According to HISS, interstitial H atom in the vicinity of the a-HfO₂/a-Al₂O₃ interface (0.8 Å deep in the amorphous Al₂O₃ measured from interface #2, number of bonds: 1 to O for charge +1 e, 2 to Hf for charge -1 e) (remark: one site in one model; not converged with the cell's size; its depth differs with its charge; the same calculation in HSE06 missed its lab check) has a transition level above valence band of amorphous HfO2 (+1/-1) of 3.88 eV.
According to HISS, an O vacancy with added H near the interface of amorphous HfO2 on amorphous SiO2 (0.3 Å into the amorphous HfO2 from interface 1) (remark: one site in one model; a metastable level in HSE06; the passivant doesn't stay bonded at the defect; includes a wider rearrangement of the stack; the same calculation in HSE06 missed its lab check) has a transition level above valence band of amorphous HfO2 (+3/+2) of 5.94 eV and a transition level above valence band of amorphous HfO2 (+2/+1) of 0.04 eV.